Computed values

NaLiThN2 in P-3m1; r2SCAN; electronic permittivity by r2SCAN 6.10